| compound | case | functional | minimum bond length from adsorbed-species carbon to surface molybdenum [Å] | minimum bond length from adsorbed-species hydrogen to surface molybdenum [Å] | maximum C–H bond distance in the adsorbate [Å] | C–C bond length in the adsorbate [Å] |
|---|---|---|---|---|---|---|
| C2H5 adsorbed on the Mo(110) surface precovered with 2.7 × 10^14 CH2CHCH2/cm² | simulation cell of 1.12 nm² in the surface plane | rev-vdW-DF2 | 2.28 | 2.11 | 1.15 | 1.53 |